amorphous HfO₂ with 6.7×10¹⁴ OH/cm², reaction O-H* + LaCp3 → O-La(C5H5)2* + CpH (LaCp3 = tris(cyclopentadienyl)lanthanum) at a full inhibitor layer of butanethiol (bound by BuSH + OH* → C4H9S* + H2O; 3.3 per nm²), 1.19 nm² cell, gas at 10 Pa / transition-state theory on rev-vdW-DF2//r2SCAN+rVV10 (remark: not checked against measurements; one patch of a glass that a learned potential made; the inhibitors move aside, over an unknown barrier; with estimated vibrations) / Arrhenius activation energy of the reaction from the adsorbed state (250 °C): 1.73 eV / log10 of the rate constant of the reaction from the adsorbed state in s⁻¹ (250 °C): -3.5 / log10 of the reverse rate constant in s⁻¹ (250 °C): 9.8 / log10 of the reaction probability per collision (250 °C): -13.5